First-principles data

Within rev-vdW-DF2, monoclinic Pd2HfSe6 [C2/m, no. 12] (-1% (010) biaxial strain) is found to have a density of states N(E) averaged over approximately EF ± 0.2 eV of 0.140 states/eV per atom.